## CoPt (R-3m), (11-20) surface, 9.3 Å film
LDA results
DOS near E_F (about ±0.2 eV): 1.259 states/eV per atom
spin polarization ratio near the Fermi energy: -60.39 %
max. atomic spin moment m_s: 1.968 Bohr magnetons

## tetragonal Al2NiMn(110) (P4/mmm), thickness t = 7.9 Å
LDA results
DOS near E_F (about ±0.2 eV): 0.591 states/eV per atom
spin polarization ratio near the Fermi energy: -26.20 %
max. atomic spin moment m_s: 2.804 Bohr magnetons

## orthorhombic NiGe(001), thickness t = 8.6 Å
GGA-PBEsol results
DOS near E_F (about ±0.2 eV): 0.487 states/eV per atom

## Mo2Ga5 (P4/mbm), (100) surface, 9.1 Å film
GGA-PBEsol results
DOS near E_F (about ±0.2 eV): 0.533 states/eV per atom

## tetragonal Sn2Cu2La (P4/nmm)
LDA results
remark: doubtful
DOS near E_F (about ±0.2 eV): 0.340 states/eV per atom

## LaNi2Ge2 (I4/mmm), (100) surface, 8.3 Å film
r²SCAN results
DOS near E_F (about ±0.2 eV): 0.625 states/eV per atom

## hexagonal MoHfN2(11-20) (P-6m2), thickness t = 7.4 Å
GGA-PBEsol results
DOS near E_F (about ±0.2 eV): 0.659 states/eV per atom

## hexagonal TaTe2 (P6_3/mmc)
rSCAN results
DOS near E_F (about ±0.2 eV): 0.722 states/eV per atom

## orthorhombic ordered CuIn0.5Al1.5 (Fmm2)
WC results
DOS near E_F (about ±0.2 eV): 0.346 states/eV per atom

## SnCuO2 (P4mm), sheet, 1 layer
revPBE+D3(BJ) results
remark: doubtful
DOS near E_F (about ±0.2 eV): 0.237 states/eV per atom

## tetragonal NiAgSrAs2(100) (I-4m2), thickness t = 4.3 Å
GGA-PBEsol results
remark: doubtful
DOS near E_F (about ±0.2 eV): 0.396 states/eV per atom

## trigonal MoTiN2 (P-3m1)
LDA results
DOS near E_F (about ±0.2 eV): 0.270 states/eV per atom
mean carrier speed at the Fermi energy: 3.666 10⁵ m/s

## cubic Ag3Ni(111) (Pm-3m), thickness t = 6.8 Å
WC results
remark: doubtful
DOS near E_F (about ±0.2 eV): 0.515 states/eV per atom

## tetragonal In(100) (I4/mmm), thickness t = 7.7 Å
LDA results
remark: doubtful
DOS near E_F (about ±0.2 eV): 0.366 states/eV per atom

## CaF2-type CoSi2(111), thickness t = 9.2 Å
GGA-PBEsol results
DOS near E_F (about ±0.2 eV): 0.729 states/eV per atom

## tetragonal AuAg(101) (P4/mmm), thickness t = 11.7 Å
GGA-PBEsol results
DOS near E_F (about ±0.2 eV): 0.286 states/eV per atom

## rhombohedral ordered W0.5Mo0.5B2(11-20) (R3m), thickness t = 6.0 Å
GGA-PBEsol results
DOS near E_F (about ±0.2 eV): 0.419 states/eV per atom

## Ag(111), thickness t = 9.4 Å
GGA-PBEsol results
DOS near E_F (about ±0.2 eV): 0.293 states/eV per atom

## B27 TiSi(100), thickness t = 13.1 Å
GGA-PBE results
DOS near E_F (about ±0.2 eV): 0.550 states/eV per atom

## monoclinic Ni2Fe3(110) (C2/m), thickness t = 11.2 Å
GGA-PBEsol results
DOS near E_F (about ±0.2 eV): 0.989 states/eV per atom
spin polarization ratio near the Fermi energy: -38.19 %
max. atomic spin moment m_s: 2.725 Bohr magnetons

## monoclinic Mo2Nb2Ta2C3 (C2/m)
GGA-PBE results
DOS near E_F (about ±0.2 eV): 0.368 states/eV per atom

## cubic SnNiCuAg(110) (F-43m), thickness t = 4.4 Å
LDA results
DOS near E_F (about ±0.2 eV): 0.599 states/eV per atom

## Li2AgAl (F-43m)
rSCAN results
DOS near E_F (about ±0.2 eV): 0.303 states/eV per atom
mean carrier speed at the Fermi energy: 10.57 10⁵ m/s

## 3R-NbS2 (R3m), sheet, 1 layer
PBE+D3(BJ) results
DOS near E_F (about ±0.2 eV): 0.859 states/eV per atom

## InAlAs2 (P-3m1), (10-10) surface, 10.0 Å film
r²SCAN results
DOS near E_F (about ±0.2 eV): 0.429 states/eV per atom

## Au(311), thickness t = 11.1 Å
r2SCAN+D4 results
DOS near E_F (about ±0.2 eV): 0.297 states/eV per atom

## tetragonal WZrTe8 (P422)
GGA-PBEsol results
DOS near E_F (about ±0.2 eV): 0.278 states/eV per atom

## monoclinic Al9Ir2(001) (P2_1/c), thickness t = 8.7 Å
GGA-PBE results
DOS near E_F (about ±0.2 eV): 0.329 states/eV per atom

## monoclinic MoFeSi2(100) (P2_1), thickness t = 9.3 Å
vdW-DF-cx results
DOS near E_F (about ±0.2 eV): 0.859 states/eV per atom
spin polarization ratio near the Fermi energy: -0.83 %
max. atomic spin moment m_s: 1.475 Bohr magnetons

## tetragonal AuPd(100) (P4/nmm), thickness t = 8.6 Å
r²SCAN results
DOS near E_F (about ±0.2 eV): 0.910 states/eV per atom

## Sc2VN3 (P-3m1), (10-10) surface, 7.9 Å film
GGA-PBE results
DOS near E_F (about ±0.2 eV): 0.446 states/eV per atom

## orthorhombic Sn2Li7(110) (Cmmm), thickness t = 11.9 Å
r²SCAN results
remark: doubtful
DOS near E_F (about ±0.2 eV): 0.323 states/eV per atom